Computed values

## the reaction Ru(acac)2(CO)2* + O* → Ru(acac)(CO)2* + CH3C(O)2CHC(CH3)O* on Ru(10-11), acac: acetylacetonate
harmonic transition-state theory on RPBE//rev-vdW-DF2 results
remark: the saddle is only one stage's, and another may be higher; the barrier may be far too high, as the path may not begin at the reactant's lowest pose; DFT didn't follow the whole path
base-10 logarithm of the per-site forward rate constant in s⁻¹ at 200 °C and unit coverages: -5.1
base-10 logarithm of the per-site forward rate constant in s⁻¹ at 300 °C and unit coverages: -2.0
base-10 logarithm of the per-site forward rate constant in s⁻¹ at 400 °C and unit coverages: 0.2
log10 of the reverse reaction rate per site in s⁻¹ at unit coverages and 300 °C: -7.6

## hydrogen abstraction from CH3OH* by hfac* yielding CH3O* and Hhfac* on the (100) face of iridium, Hhfac: hexafluoroacetylacetone (enol), hfac: hexafluoroacetylacetonate
harmonic transition-state theory on rev-vdW-DF2 results
remark: this method missed its lab check on barriers
base-10 logarithm of the per-site forward rate constant in s⁻¹ at 200 °C and unit coverages: 8.9
base-10 logarithm of the per-site forward rate constant in s⁻¹ at 300 °C and unit coverages: 9.3
base-10 logarithm of the per-site forward rate constant in s⁻¹ at 400 °C and unit coverages: 9.6
log10 of the reverse reaction rate per site in s⁻¹ at unit coverages and 300 °C: 7.6